DFT results

crystal, case, functional, Mn–Si distance to the 4 nearest Si neighbors [Å], force constant k of the Mn–Si stretch (4 nearest Si atoms) [eV/Å²], Mn–C distance to the 6 nearest C neighbors [Å], force constant k of the Mn–C stretch (6 nearest C atoms) [eV/Å²]
β-carborundum, "interstitial manganese atom (Mn_i), charge +1", HSE06, 2.06, 15.8, 2.17, 6.3